Computed values

reaction Ti(C6H6)2* → Ti(cyclo[CCHCHCHCHCH])(C6H6)* + H* on Si-terminated C54-TiSi2(111) precovered with 3.9 N(CH3)2 per nm², cell cross-section 1.82 nm^2; r2SCAN+rVV10//rev-vdW-DF2 (remark: the same calculation in rev-vdW-DF2 missed its lab check on clean surfaces' barriers; the surface itself rearranges; the layer rearranges into a higher form than its reference, and a lower one may exist; the search may have missed a lower arrangement of the layer; it binds differently on the clean surface); change in transition-state energy from the clean surface, with both energies relative to the gas: 1.82 eV
amorphous mixed oxide of indium, gallium and zinc in the atomic proportions 5:1:3, In atom (bonded to 5 O and 1 H; to 6 O without the defect; 1.89 Å from the defect) at interstitial H (charge -1; as H on metal; nearest metals Zn at 1.7 Å, In at 1.9 Å, Zn at 2.5 Å, Ga at 2.9 Å and In at 3.2 Å); HSE06 on r2SCAN geometries (remark: such values missed their lab check, which had only other elements; a learned potential made the glass; usually not the lowest form at this charge); ¹¹⁵In C_Q: -214 MHz
amorphous In-Zn-O with In:Zn = 1:3, O atom (bonded to 1 In and 2 Zn at 1.93 to 2.02 Å), quenched sample no. 6, free of defects; r2SCAN with semicore states (remark: such values missed their lab check; a learned potential made the glass); ¹⁷O quadrupolar coupling constant C_Q: 2.32 MHz
Ag substituting for Ni at the Σ3 (111)[1$\bar{1}$0] symmetric tilt grain boundary in NiAl with the CsCl structure, solute swapped for a Ni atom 1.2 Å from the plane of the boundary, one per 0.57 nm² of boundary area; r2SCAN (remark: not checked against measurements); ΔE$_{seg}$ from a substitutional site in bulk NiAl (negative = attractive): -0.32 eV
cubic PtAl$_2$ (platinum dialuminide) (Fm$\bar{3}$m), isolated [110] nanowire with a diameter of 1.14 nm, made, 25-atom Al$_{16}$Pt$_9$ repeat unit; r2SCAN; broken-bond fraction of the ideal bulk-truncated structure (bulk bonds ≤ 3.07 Å): 22 %; undercoordinated atom fraction (as cut, before relaxation): 72 %
amorphous Ga-Zn-O with Ga:Zn = 1:1, Zn atom (with a share of the trapped electrons; neighbours O at 1.93, 2.13 and 2.21 Å; nearest metal Ga at 2.39 Å; 1.84 Å from the defect) at an O vacancy (charge 0; the missing O was bonded to 2 Ga and 1 Zn; nearest metals Ga at 1.4 Å, Zn at 1.8 Å, Ga at 2.0 Å, Zn at 3.1 Å and Zn at 3.2 Å); HSE06 ΔSCF on r2SCAN geometries (remark: not checked against measurements; a learned potential made the glass); Zn 2p core-level binding energy shift relative to the Zn average in the defect-free film: 0.00 eV
Ti-for-Si substitution in the near-interface region of SiO$_2$ on polar-oriented 4H-SiC, in 4H-SiC, 1.3 Å from C-face SiO$_2$/4H-SiC(000$\bar{1}$) interface 2, site coordinated by 4 C; HSE06 (remark: one site in one model); total spin magnetization in charge state 0: 0.00 μ_B; distance from the Ti atom to its nearest bonded neighbor, C, in the 0 charge state: 1.991 Å; partial charge of the titanium atom from intrinsic atomic orbitals, charge state 0: 1.24 e
tetragonal Ti$_2$CN (I4$_1$/amd), interstitial Nb, atomically ordered alloy; PBEsol on r2SCAN geometries (remark: not checked against measurements; it pushes an atom of Ti off its site); solution energy of Nb relative to bulk Nb: 8.98 eV
Re_5 cluster on a 1T-PtSe$_2$ monolayer, lowest total energy among the structures sampled, no cluster-surface reaction; r2SCAN+rVV10 (remark: this method missed its lab check; rests on an intact structure that is metastable against reacting with the surface); energy gain per atom on clustering of isolated adatoms (positive if clustering is favorable): 2.38 eV; per-atom energy with the bulk metal as zero: 3.39 eV; average binding energy per atom of the supported cluster, free-atom reference (positive = bound): 4.57 eV; E$_{frag}$ (3 + 2 atoms, fragments adsorbed): 4.60 eV
wurtzite aluminum nitride (P6$_3$mc), substitutional Li on the Al site; DD-RSH-CAM; (+4/+1) defect level above the top of the valence band: 0.70 eV; (+4/+1) defect level below the bottom of the conduction band: 5.69 eV; (+1/0) defect level above the top of the valence band: 1.08 eV; donor ionization energy (+1/0): 5.31 eV
zinc-blende indium phosphide, pair made of substitutional O on the P site and substitutional C on the P site, charge 0, Cs symmetry, local vibrational mode: the highest of 6, mainly a stretch of In-C; RPBE at r2SCAN's lattice (remark: the structure may be metastable in r2SCAN); harmonic frequency calculated in the 64-atom host supercell with one k-point: 560 cm⁻¹
gas-phase dissociative ionization e⁻ + Ni(OH)(hfac) → Ni(OH)⁺ + hfac + 2 e⁻, hfac: hexafluoroacetylacetonato; r2SCAN-D4//ωB97X-D3(BJ) (remark: not checked against measurements); E$_{th}$ (thermochemical, 0 K): 12.92 eV